DFT results

A surface Zr atom (bonded to 5 O, and to O of the adsorbate; 1.2 Å below the adsorbate-free surface's top heavy atom) beside intact adsorbed CF3COOH on hydroxylated monoclinic ZrO2(-111), with 4.5 bridging OH per nm² (coverage 0.75 per nm²) was studied in PBEsol ΔSCF on r2SCAN+rVV10 geometries (remark: its lab check passed, but had no case like this; at best metastable, as a reacted form is lower; a bond of the surface opens; less sure for a transition metal in a compound), where its Zr 3d5/2 core-level shift with respect to the substrate line equals 0.32 eV.